Formula & Functional & Remark & Thermochemical threshold energy at 0 K [eV] \\
\hline
the gas-phase ion-pair formation e⁻ + ZrClBr → ZrCl⁺ + Br⁻ + e⁻ & ωB97M-V//ωB97X-D3(BJ) & not checked against measurements & 7.91 \\
gas-phase dissociative ionization e⁻ + InBr3(SMe2) → InBr3 + Me2S⁺ + 2 e⁻ & r²SCAN-D4//ωB97X-D3(BJ) & not checked against measurements & 9.49 \\
the gas-phase ion-pair formation e⁻ + ReI4 → ReI3⁺ + I⁻ + e⁻ & CCSD(T)//ωB97X-D3(BJ) & not checked against measurements & 6.74 \\
the gas-phase dissociative electron attachment e⁻ + GeH2(vinyl) → GeH2⁻ + C2H3 & r²SCAN-D4//ωB97X-D3(BJ) & not checked against measurements & 1.32 \\